First-principles data

Task: estimate the DFT (r2SCAN) result for Ti<sub>3</sub>Cr<sub>2</sub>Si<sub>3</sub> (titanium chromium silicide) (space group P6<sub>3</sub>/mcm).
Answer: net magnetic moment 0.00 μB per atom

Task: estimate the DFT (r2SCAN) result for CuNpO4 (space group P21/c).
Answer: mean electron effective mass 2.40 electron masses